DFT results

With rev-vdW-DF2, we obtain for Zr2CoSi2 (space group C2/m) (-3% uniaxial strain along [100]) a near-Fermi-level density of states (DOS, window half-width ≈ 0.2 eV) of 0.683 states/eV per atom. With rVV10, we obtain for Ge2S3Se (space group Pm) (-1% biaxial strain in the (100) plane) a lowest zone-centre optic mode frequency (negative when imaginary) of 84.09 1/cm.